vdW-DF-C09 gives Zn$_2$Au$_4$YLa$_5$ (I4mm) (remark: doubtful: it includes the strain energy of another functional's geometry) an excess enthalpy over a mechanical mixture of P4/mmm Y$_3$Au$_2$Zn and P4/mmm La$_3$Au$_2$Zn of 7.363 meV atom⁻¹.